DFT results

1. Ti4Hf3N7 in R-3m, C replacing N (site 1 of 4), 14.3% C substitution: r2SCAN+SOC near-Fermi-level density of states (DOS, window half-width ≈ 0.4 eV) 0.341 states/eV per atom
2. PbCl2-type stannous chloride, Al replacing Sn, 1 of 8 replaced: TPSS total spin moment ms of the cell 1 μ_B, largest on-site spin moment 0.274 μ_B